Compound; Symmetry; Method; Energy of mixing from CoSiGe and CoAlGe in the P4/nmm structure [meV/atom]
AlCo₂Ge₂Si; P4̄m2, no. 115; RPA@r2SCAN; -7.524